Calculated properties

- Zr2SSe3 (space group P3m1): r2SCAN+rVV10 electron effective mass m* 0.47 m₀
- gallium iodide (Ga4I7) (space group R-3m): PET-OMAD-S (machine-learned potential) lowest zone-centre optic mode frequency (negative when imaginary) -32.22 cm⁻¹
- tantalum niobium nitride (Ta3Nb5N8) (space group P3m1), ε_[0001] = +1.5%, uniaxial: r²SCAN a-axis lattice constant 2.941 Å, lattice parameter c 23.40 Å, crystallographic density Dx 10.61 g/cm3, mean NN distance 2.237 Å, shortest center-to-vertex distance in the N coordination polyhedron 2.232 Å, largest N–ligand distance in the first coordination shell 2.250 Å
- SrCaGaTaO6 (space group I-4), biaxially strained by +3.6% in the (001) plane: GGA-PBEsol E(ε) − E(0) 22.61 meV per atom, mean in-plane stress (negative in compression) 8.243 GPa
- magnesium cadmium zinc oxide (Mg2CdZnO4) (space group P4/mmm), biaxially strained by -1% in the (100) plane: PW91 E(ε) − E(0) 1.688 meV per atom, mean in-plane stress (negative in compression) -2.518 GPa
- rutile NiF2: PBE+U largest local magnetic moment (spin contribution) 1.864 Bohr magnetons; vs observed: ordered moment 2 μB (rutile, for Ni)
- NiGaZn2 (space group P4/mmm), +1% biaxial strain in the (001) plane: GGA-PBE V/N 15 Å³/atom
- HfZrSi8C10 (space group Cm): PET-OMat-S (machine-learned potential) ΔEf -0.1 eV per atom
- rock-salt ScAs, biaxially strained by -1% in the (001) plane: PET-OMat-S (machine-learned potential) lowest zone-centre optic mode frequency (negative when imaginary) 213.7 cm⁻¹
- NbSe2, sheet: GGA-PBE lowest zone-centre optic mode frequency (negative when imaginary) 124.5 cm⁻¹
- cesium strontium iron arsenide (CsSrFe4As4) (space group C2/m): rSCAN magnetic moment per atom 0.8 μ_B/atom
- Co-Cu compound CoCu (space group Imma): GGA-PBEsol V/N 11 Å³/atom